DFT results

Crystal	System	Theory	Result
H-terminated Si(110) except at the reaction site	reaction H2O(g) → OH* + H* (dissociative adsorption) at two top atoms that surface each other across a trough (bare Si and bare Si), cell cross-section 1.25 nm² parallel to the surface	r2SCAN+rVV10	ΔZPE_ads before reaction 0.03 eV; ΔE_ZPE of the product state, referenced to the separated reactants 0.01 eV
bare bixbyite In2O3(111)	ligand transfer O* + Htfac → O-H* + tfac* (tfac = trifluoroacetylacetonate), which hands tfac to a top In atom (originally bonded to 5 O), 1.78 nm² cell	r2SCAN+rVV10	zero-point energy correction to the pre-reaction adsorption energy 0 eV; zero-point contribution to the reaction energy, referenced to the separated reactants and taken to the product 0.01 eV
hydroxylated m-ZrO₂(1̄11) (4.5 bridging OH nm⁻²)	reaction O-H* + Zr(NEtMe)4 → O-Zr(NEtMe)3* + HNEtMe (first ligand exchange), cell cross-section 1.33 nm² parallel to the surface	r2SCAN+rVV10	ΔZPE_ads before reaction 0.02 eV; zero-point energy correction to the reaction energy from the separated reactants to the separated products 0.02 eV
clean AlAs (110) facet	reaction Mg(C5H5)2(g) → MgC5H5* + C5H5* (dissociative adsorption; MgC5H5 goes to the As atom and C5H5 to the Al atom) at two bonded surface atoms (bare Al and bare As), cell cross-section 1.36 nm² parallel to the surface	r2SCAN+rVV10	ΔZPE_ads before reaction 0.00 eV